Computed values

formula  symmetry  measured  theory  average electron effective mass [m0]
Ba₂BiTaS₆  C2/m  -  r2SCAN+rVV10  0.24
Bi2TeS2  R-3m  -  r2SCAN+rVV10  0.21
NaTl2PuI6  R3  -  r2SCAN+rVV10  19.00
bradleyite (Na₃Mg(CO₃)(PO₄))  -  -  r²SCAN  0.62
KSc(CO₃)₂  R3̄  -  r²SCAN  1.30
CaReBr₆  R3̄  -  r2SCAN+rVV10  3.60
KNaCuBr₃  P2₁/m  -  r2SCAN+rVV10  0.47
Mg₂Co₃O₈  P1̄  -  r2SCAN+U  9.20
CsHoZnSe₃  Cmcm  -  r2SCAN+rVV10  0.58
NaBaPdH₃  P6₃/mmc  -  r²SCAN  0.52
LiMn(CO₃)₂  P1̄  -  r2SCAN+U  9.00
ZnAs₂  P2₁/c  electron mass 0.35 m_e (monoclinic)  r²SCAN  0.17
TlPuSe₄  P4/nbm  -  r2SCAN+rVV10  1.50
Cs₂Sr(N₃)₄  Cmcm  -  r²SCAN  2.50
SrIn₂UBr₈  P1̄  -  r2SCAN+U  38.00
Rb₃TlAc₂O₆  C2/m  -  r²SCAN  0.52
TaVCo2Ge2  Pm  -  r²SCAN  0.56
KTaCl₆  C2/c  -  r2SCAN+rVV10  2.60
Cs₂LiInF₆  Fm3̄m  -  r²SCAN  0.70
Na₃BiPu₂Te₆  C2/m  -  r2SCAN+rVV10  25.00
K₂HoPuO₆  Fm3̄m  -  r²SCAN  12.00
La2MgN2Cl2  I4/mmm  -  r²SCAN  0.71
Ca₂ZrTiGe₂O₁₀  P1̄  -  r²SCAN  4.70
MgGa₂Te₂Se₂  P1  -  r2SCAN+rVV10  0.26